DFT results

Ga₃PAs₂ (No. 8) (under uniaxial strain of +2% in the [010] direction, other dimensions fixed) was studied in GFN1-xTB (tight binding) (remark: without LO-TO splitting), where its highest-frequency Γ mode without LO–TO splitting equals 299 cm⁻¹.
Within PBE, In₃PSb₂ (No. 156) (using the In₃AsSb₂ cell parameters) is found to have a N(E) within ~0.2 eV of E_F of 0.055 states/eV per atom.